First-principles data

[MS2] orthorhombic TiW2TaSi4 (#25) (remark: doubtful: it includes the strain energy of another functional's geometry): formation energy = -0.1 eV per atom
[r2SCAN+rVV10] tetragonal Ru2Rh4In5Ga (#107), +3% uniaxial deformation along [110]: volume = 16 Å³ per atom
[PBEsol] orthorhombic La2Pt2Mg (#71): calculated band gap = 0.0 eV
[r2SCAN+rVV10] tetragonal MnPt8 (#139): volume = 15 Å³ per atom